Calculated properties

AlN, missing nitrogen atom neighboring a zinc atom occupying an aluminum lattice site (v(N)–Zn(Al)), charge +1, spin 1/2, about Cs symmetry, nucleus: Al with 3 N at 1.82 to 1.83 Å, 3.53 Å from the atom with the most spin by DD-PBE0 on HSE06 geometries (remark: the isotropic part lacks core polarization) → isotropic ²⁷Al hyperfine coupling a -2.36 MHz, axial ²⁷Al hyperfine coupling b (A∥ = a + 2b) 5.30 MHz
low-density amorphous InGaZnO4 (4.75 g/cm³), O atom (neighbours Ga at 1.87 Å (which has 4 O), Ga at 1.89 Å (4 O), In at 2.13 Å (5 O)), quenched structure 6 without defects, reorganized into a lower-energy form, spectrum broadened by 1 eV, energy scale aligned using the measured ZnO peak by LAK with a full core hole on r2SCAN geometries (remark: not checked against measurements; a learned potential made the glass) → peak cross-section of the O K-edge absorption (the only peak) 1.19 Mb
otherwise unpassivated Si(001)-(2×1), reaction F* + H* → HF(g) (recombinative desorption) at facing atoms of two dimer rows (Ge-F and Ge-H), surface supercell of 2.36 nm² by HSE06-D3(BJ)//r2SCAN+rVV10 (remark: r2SCAN+rVV10 missed its lab check on barriers; a state with two lone dangling bonds may have a lower, spin-polarized form) → activation barrier 1.91 eV, reverse barrier (from the adsorbed products) 1.00 eV
intact O2 molecule in the interstitial space of amorphous In–Ga–Zn oxide (In/Ga/Zn = 2/1/3), adjacent to a void, where the charge 0 state is a triplet O2 molecule with one O bound to Zn (2.39 Å) and one bound to no metal by HSE06 (relaxed in HSE06) (remark: a learned potential made the glass; not checked against measurements, and a related check on crystals missed; one site in one model; includes a lasting rearrangement of the glass) → transition level below conduction band (0/-2) 0.76 eV
rock salt Zn0.67Mg0.33O with Ti on 4.17% of the cation sites and compensating vacancies on 4.17% of the cation sites, stress-free, one quasi-random Zn28Mg16Ti2O48 cell by LDA (remark: the same calculation in r2SCAN+rVV10 missed its lab check) → energy relative to the wurtzite phase -7.8 meV per formula unit
Co_2 cluster on the hydroxylated (-111) surface of monoclinic HfO2 with 2.3 nm⁻² terminal OH and 2.3 nm⁻² bridging OH, most stable configuration found, no reaction with the surface by PBEsol (remark: the same calculation in r2SCAN+rVV10 missed its lab check) → binding energy per atom against isolated adatoms (positive if bound) 0.26 eV, energy to detach one atom as an isolated adatom 0.53 eV, energy per atom relative to the bulk metal 2.68 eV, binding energy per atom against free atoms (positive if bound) 3.14 eV
Al3Sc [Pm-3m], L1_2 structure, equibiaxial tension in the (110) plane with equal in-plane strains, free along the normal by RPBE (remark: past the first instability in r2SCAN) → mean in-plane true stress (at 26% biaxial strain) 13.3 GPa
non-crystalline CaMgSi2O6, one Ar atom, lowest-energy solute site in one amorphous cell, centred 1.71 Å from the nearest atom of the solute-free host, minimum solute–host separation r(Ar–O) = 2.68 Å by PBE0-D3(BJ) on r2SCAN+rVV10 geometries (remark: not checked against measurements; a learned potential made the glass; bonds of the glass change) → solution energy (from the free gas, negative if bound) 0.84 eV
Ni(Me-amd)2 adsorbed on Ni/Si-terminated NiSi(111) precovered with 7.8 Ni per nm², 1.54 nm² cell, Me-amd: N,N'-dimethylacetamidinate by rev-vdW-DF2 (remark: the surface itself rearranges) → net Bader charge on the adsorbate -0.95 e, work function change on adsorption -1.31 eV, highest harmonic wavenumber of the adsorbate 3070 cm-1
Ru [P63/mmc], randomly placed S atoms on Ru sites, 6.2 defects per 100 lattice sites by PBEsol → typical distance from S to the nearest S 3.65 Å, typical distance from S to the nearest Ru 2.35 Å, typical distance from Ru to the nearest Ru 2.60 Å
the gas-phase abstraction GeCl2 + SiCl3 → GeCl + SiCl4 by PW6B95-D3(BJ)//ωB97X-D3(BJ) → reaction enthalpy at 298 K -40.2 kJ/mol
clean palladium (111) surface, ordered monolayer of the phosphonic acid C10H6F17O3P (R-PO(OH)2 → RPO3H* + ½ H2, R = 1H,1H,2H,2H-perfluorodecyl), 3.81 × 10¹⁴ molecules/cm², 1 per cell by rev-vdW-DF2 (remark: this kind of calculation missed its lab check; r2SCAN+rVV10's magnetism here may be an artefact; such tilts were far too large) → tilt of the tails from the surface normal 29 degrees
reaction of the NH2O⁻ anion with SiH2(GeH3)–GeH3 (model compound for SiGe) that cleaves the Si–Ge linkage in water, with 3 extra explicit water molecules and 1 M etchant, via an associative route by ωB97M-V/SMD//B3LYP-D4 (remark: this method missed its lab check; no saddle was found, so a constrained structure stands in for it) → electronic energy of the second transition state relative to the separated reactants (Si-Ge breaks) -43.2 kJ/mol
amorphous In-Ga-Zn-O (In:Ga:Zn = 1:1:2), Ga atom (bonded to 4 O; 2.84 Å from the defect) at an O vacancy with one H 4.3 Å away (charge -1; as H on metal; the missing O was bonded to 2 In and 2 Zn; the metals nearest to the vacant site are In at 1.7 Å, Zn at 1.9 Å, Zn at 2.0 Å, Zn at 2.6 Å and Zn at 3.3 Å) by r2SCAN (remark: such values missed their lab check; a learned potential made the glass; it may ionize in a larger cell; metals trap two of the electrons, and in HSE06 such forms are almost never as stable as charge +1; includes a lasting rearrangement of the glass) → quadrupole coupling C_Q of ⁷¹Ga -20.9 MHz, field-gradient asymmetry η 0.54
aqueous reaction Si(NH2)2(OH)-NHSiH3 + HF2⁻ (Si–N scission, SiN_x cluster model), no additional explicit waters, 1 M etchant, associative alternative to the lowest path found by ωB97M-V/SMD//B3LYP-D4 (remark: this method missed its lab check; with so few waters the barrier may be far off; ωB97M-V's Si-N barriers are far below those from measured etch rates) → Gibbs energy barrier at 25 °C (largest rise from the reactants or any minimum reached first) 91.1 kJ/mol
regular Si atom (as a self-trapping site) near the interface of amorphous SiO2 on amorphous InGaZnO4 (model 2), interface 1, depth 5.5 Å into a-SiO2, 4 oxygen neighbors by HSE06 (remark: one site in one model) → net spin moment (charge state 0) 0.00 μB
gaseous SeCl(NHtBu), name: (tert-butylamido)chloroselenium by binary-encounter-Bethe (BEB) theory on Hartree-Fock orbitals with an ωB97M-V threshold (remark: not checked against measurements) → electron-impact ionization rate coefficient (Maxwellian electrons, kT = 2 eV) 5.4e-16 m³/s, electron-impact ionization rate coefficient (Maxwellian electrons, kT = 3 eV) 4e-15 m³/s, electron-impact ionization rate coefficient (Maxwellian electrons, kT = 5 eV) 2.6e-14 m³/s, electron-impact ionization rate coefficient (Maxwellian electrons, kT = 10 eV) 1.3e-13 m³/s
bare (110)-oriented surface of rutile-structured TiO2, surface O atom (bonded to Ti, and to Mo of the adsorbate; 0.7 Å above the adsorbate-free surface's top heavy atom) beside reacted MoF6 (split into F4MoO (with O from the slab, on O and Ti) and 2 × F (on Ti)), adsorbed at a surface density of 0.87 × 10¹⁴ per cm² by r2SCAN+rVV10 (remark: other products may be lower) → bond length O-Ti 1.77 Å, bond length O-Mo (to the adsorbate) 1.92 Å
reaction SiH4* → SiH3* + H* on Si-terminated PtSi(011) (axes b < a < c) precovered with 3.8 CH3 per nm², A = 1.58 nm² by optB88-vdW//rev-vdW-DF2 (remark: not checked against measurements) → reaction energy (each species adsorbed separately) -1.17 eV
amorphous In-Ga-Zn oxide (In:Ga:Zn = 3:1:1), O atom (of a hydroxyl; neighbours Ga at 1.99 Å (which has 6 O), In at 2.21 Å (5 O), In at 2.51 Å (6 O); H at 0.982 Å; 0.98 Å from the defect) at interstitial H (charge +1; as a hydroxyl; nearest metals Ga at 2.4 Å, In at 2.6 Å, In at 2.7 Å, Zn at 2.8 Å and In at 3.0 Å), 1 eV broadening, energy scale calibrated to ZnO's measured peak by r2SCAN with a full core hole (remark: such values missed their lab check; a learned potential made the glass) → onset of the O K-edge absorption (where the cross-section reaches 0.25 Mb) 533.30 eV, centroid of the O K-edge absorption (over 528 to 548 eV) 539.46 eV, peak energy of the O K-edge absorption (1st of 2 peaks) 536.6 eV, peak energy of the O K-edge absorption (2nd of 2 peaks) 539.7 eV
amorphous In-Ga-Zn-O (In:Ga:Zn = 1:3:2), H atom (neighbours Zn at 1.68 Å (which has 3 O), In at 2.05 Å (5 O); nearest O at 2.76 and 2.81 Å) at an O vacancy holding one H (charge +1; as H on metal; the missing O was bonded to 2 In, 1 Ga and 1 Zn; nearest metals In at 2.0 Å, Zn at 2.1 Å, In at 2.4 Å, Ga at 3.0 Å and Ga at 3.3 Å) by LAK on r2SCAN geometries (remark: such values missed their lab check, which had only other elements; a learned potential made the glass) → quadrupole coupling C_Q of ²H 0.047 MHz, field-gradient asymmetry η 0.57
gaseous NbF4(NHtBu), name: (tert-butylamido)tetrafluoroniobium by binary-encounter-Bethe (BEB) theory on Hartree-Fock orbitals with an ωB97M-V threshold (remark: not checked against measurements) → peak total electron-impact ionization cross section 18.3 Å², electron energy at the peak of the ionization cross section 96 eV
gas-phase dissociative electron attachment e⁻ + Sc(OEt)3 → Sc(OEt)2⁻ + OEt by ωB97M-V//ωB97X-D3(BJ) (remark: not checked against measurements; a structure keeps a stray imaginary mode) → thermochemical threshold energy at 0 K 4.15 eV
reaction 1/3 [CuCl]3(g) + 1/2 H2O(g) → Cu(s) + 1/4 O2(g) + HCl(g) by rev-vdW-DF2 (remark: this method missed its lab check, putting depositions too far uphill) → electronic reaction energy 0.98 eV, reaction free energy with each gas at 1 bar (200 °C) 0.70 eV, reaction free energy with each gas at 1 bar (300 °C) 0.66 eV, reaction free energy with each gas at 1 bar (400 °C) 0.62 eV